I4/mmm Ca4Sb2O(001) on I-42d SiO2(001); r²SCAN+rVV10; d_min (film–substrate) 2.12 Å; interface dipole (ID) -2.58 eV
P63/mmc sodium antimonide (0001) on top of Fd-3m silicon(100); r²SCAN+rVV10; d_min (film–substrate) 2.66 Å; interface dipole (ID) -2.41 eV
C2/m Nb2Se(001) on top of P-3m1 BaMg2P2(10-11); r²SCAN+rVV10; d_min (film–substrate) 2.63 Å; interface dipole (ID) 0.636 eV
Fm-3m HfN(100) on P63/mmc BaNiO3(10-10); r²SCAN+rVV10; d_min (film–substrate) 1.87 Å; interface dipole (ID) -0.428 eV
Fm-3m Ag(110) on R3m Sb2TeSe2(0001); r²SCAN+rVV10; d_min (film–substrate) 2.78 Å; interface dipole (ID) 0.209 eV
Im-3m iron(100) on top of R-3m cuprous chromite (1-102); r²SCAN+rVV10; d_min (film–substrate) 1.92 Å; interface dipole (ID) 0.0732 eV
Pm-3m YbHg(100) on top of I41/a calcium tungstate (001); r²SCAN+rVV10; d_min (film–substrate) 2.25 Å; interface dipole (ID) -0.219 eV
P6222 NbSi2(0001) on R-3m GeSb2Te4(0001); r²SCAN+rVV10; d_min (film–substrate) 2.60 Å; interface dipole (ID) -0.369 eV
Pnma dinickel silicide (001) on top of Pnma molybdenum trioxide (100); r²SCAN+rVV10; d_min (film–substrate) 1.63 Å; interface dipole (ID) -1.53 eV
Fm-3m palladium(111) on top of P-3m1 Ba5Nb4O15(0001); r²SCAN+rVV10; d_min (film–substrate) 2.40 Å; interface dipole (ID) 2.33 eV
Pm-3m Ba3SnO(100) on top of P42/nmc zirconia(100); r²SCAN+rVV10; d_min (film–substrate) 2.02 Å; interface dipole (ID) -0.0820 eV
Fm-3m platinum(111) on top of P63/mmc molybdenum ditelluride (0001); r²SCAN+rVV10; d_min (film–substrate) 2.59 Å; interface dipole (ID) 1.28 eV